DFT results

* fluorinated bixbyite Y2O3(111), with 3.1 F per nm², reaction YI3* → Y vacancy + YI3(g) at a top Y atom (originally bonded to 3 O and 3 F), 1.94 nm² cell: r2SCAN+rVV10 (remark: not checked against measurements; a state may be metastable) desorption energy of the etch product 8.27 eV